DFT results

| formula | space group | system | theory | remark | isotropic ⁶⁹Ga hyperfine coupling a [MHz] | axial ⁶⁹Ga hyperfine coupling b (A∥ = a + 2b) [MHz] |
|---|---|---|---|---|---|---|
| wurtzite GaN | P63mc | Mn on Ga's site next to a vacancy of Ga, charge +2, spin 5/2, about Cs symmetry, nucleus: Ga with 4 N at 1.93 to 1.94 Å, 5.57 Å from the atom with the most spin, mean of 2 alike | HSE06 | a state with opposed spins is lower; the ground state is unsure; the isotropic part lacks core polarization | -21.0 | -0.23 |
| β-Ga2O3 | - | carbon–magnesium defect pair (C_{O}–Mg_{Ga}), charge 0, spin 1/2, on the O site with 3 Ga at a mean 1.91 Å and the Ga site with 6 O at a mean 2.00 Å, about C1 symmetry, nucleus: Ga with 6 O at 1.89 to 2.09 Å, 4.47 Å from the atom with the most spin | r2SCAN on HSE06 geometries | the isotropic part lacks core polarization; in a test radical the isotropic part was over 25% off the all-electron value | 22.2 | 1.30 |